With r2SCAN+rVV10, we obtain for Ge2SSe (Pmc21) a G_VRH of 21.88 GPa, an isotropic Young's modulus in the Voigt–Reuss–Hill (VRH) scheme of 52.73 GPa and a Poisson's ratio (Voigt–Reuss–Hill average) of 0.205.
Calculations on hcp elemental silver (P63/mmc) (-1.2% biaxial strain in the (10-10) plane) with EAM (force field) (remark: without LO-TO splitting) yield a highest Γ-point phonon frequency of 182 cm^-1.